DFT results

Crystal; Space group; Case; Method; Remark; Surface formation energy [J/m2]
ZrGe3 (001) surface; Cmcm, No. 63; 9.6 Å film; PBEsol+D3(BJ); -; 1.75
TaRuRhGa; I-4m2; (100) surface, 8.2 Å film; AM05; doubtful: it includes the strain energy of another functional's geometry; 2.72